| compound | symmetry | case | theory | result | experiment |
|---|---|---|---|---|---|
| BiAsO4 | I41/a | - | HSE | calculated minimum direct band gap 4.58 eV; calculated band gap including spin-orbit coupling 3.86 eV; D$_{calc}$ 7.62 g/cm^3; decomposition energy (negative if stable) 17 meV/atom | density = 7.64 g/cm³ (tetrarooseveltite, scheelite type, from X-ray cell) |
| Ba4PoS3 | C2/m | - | r2SCANh | formation energy -2.3 eV/atom | - |
| Zr$_2$CsAs$_2$N | I4/mmm, no. 139 | - | r²SCAN | formation energy -1.1 eV/atom | - |
| Zn$_3$Ni$_2$U | Imm2, no. 44 | (010) face | r²SCAN | surface formation energy 1.4 J m-2 | - |
| NiP | Cmc2$_1$, no. 36 | (100) face, no spin | r²SCAN | surface formation energy 0.9 J m-2 | - |
| Zr$_2$Te | P4/nmm, no. 129 | - | GGA-PBEsol | formation energy -0.6 eV/atom | - |
| In$_2$GeI$_8$ | C2/m, no. 12 | - | G₀W₀@r2SCAN (with r2SCAN's spin-orbit coupling added) | calculated spin-orbit-corrected G0W0 minimum direct gap 3.01 eV; calculated ΔE$_g$ (direct minus fundamental, SOC-corrected G0W0) 0.15 eV | - |
| IrBaTe$_2$ | P4/nmm, no. 129 | - | GGA-PBEsol | shear modulus of elasticity 17 GPa; modulus of elasticity 46 GPa | - |